Calculated properties

O-terminated diamond(111)/Ir2Si interface | r2SCAN with HSE06 band edges (remark: this method failed its lab check) | Φ_Bn: 3.47 eV | Φ_Bp: 1.82 eV
Fddd TiGe2(111) on Cmc21 K2Se3(110) | r2SCAN+rVV10 with HSE06 band edges (remark: this method failed a lab check: a barrier's change between two metals on one substrate) | Φ_Bn: 0.75 eV | Φ_Bp: 0.73 eV
InGaAs2(001)/AuSn interface | r2SCAN with HSE06 band edges (remark: this method failed its lab check) | Φ_Bn: 0.10 eV | Φ_Bp: 0.41 eV
Pnma PtSi(011) on R-3 CaPtF6(01-12) | r2SCAN+rVV10 with HSE06 band edges (remark: this method failed a lab check: a barrier's change between two metals on one substrate) | Φ_Bn: 1.90 eV | Φ_Bp: 2.75 eV
In2AsP(110)/LaSi2 interface | r2SCAN with HSE06 band edges (remark: this method failed a lab check: a barrier's change between two contacts on one III–V crystal; this method failed a lab check: a barrier's change between two nitrides or other such compounds on Si or Ge) | Φ_Bn: -0.30 eV | Φ_Bp: 1.05 eV